With r2SCAN, we obtain for Y3RuGe2 (space group Pnma) a mean Bader charge (Y) of 1.58 e, a mean Bader charge (Ru) of -1.46 e and a mean Bader charge (Ge) of -1.63 e.
With r2SCAN+rVV10, we obtain for NaGa2PaCl8 (space group P2/m) a mean Bader charge (Na) of 0.90 e, a mean Bader charge (Ga) of 0.77 e, a mean Bader charge (Pa) of 2.65 e and a mean Bader charge (Cl) of -0.64 e.
Calculations on Zr6PdIn (space group I4/mmm) with r2SCAN yield a mean Bader charge (Zr) of 0.38 e, a mean Bader charge (Pd) of -1.41 e and a mean Bader charge (In) of -0.88 e.
With r2SCAN+rVV10, we obtain for Ba2SnTeS5 (space group Cmc21) a mean Bader charge (Ba) of 1.51 e, a mean Bader charge (Sn) of 1.32 e, a mean Bader charge (Te) of 0.76 e and a mean Bader charge (S) of -1.02 e.
Calculations on La2SbSe5 (space group Pbam) with r2SCAN+rVV10 yield a mean Bader charge (La) of 1.84 e, a mean Bader charge (Sb) of 1.11 e and a mean Bader charge (Se) of -0.96 e.
With r2SCAN+U+rVV10, we obtain for Tl3CoCl5 (space group I4/mcm) a mean Bader charge (Tl) of 0.76 e, a mean Bader charge (Co) of 1.21 e and a mean Bader charge (Cl) of -0.70 e.
Calculations on Mg4Ir2InSn (space group P-6m2) with r2SCAN yield a mean Bader charge (Mg) of 1.54 e, a mean Bader charge (Ir) of -3.03 e, a mean Bader charge (In) of -0.01 e and a mean Bader charge (Sn) of -0.08 e.
Calculations on La2Rh4Zn3 (space group Cmce) with r2SCAN yield a mean Bader charge (La) of 1.41 e, a mean Bader charge (Rh) of -0.81 e and a mean Bader charge (Zn) of 0.14 e.